r2SCAN+rVV10 gives the (-111) facet of C13H10CdFNO5 in P-1, No. 2 (outermost layer O (out of C2O2), subsurface CHO (out of C2H5O2F), CH4OF (out of C2H5O2F), C2O (out of C2O2) and 2 C) an outward relaxation of surface O atoms relative to the slab center of 0.02 Å.
r2SCAN+rVV10 predicts that the (103) facet of HoZrSb in I4/mmm, No. 139 (outermost layer half a layer of Zr, subsurface Sb) has an outward relaxation of surface Zr atoms relative to the slab center of -0.21 Å.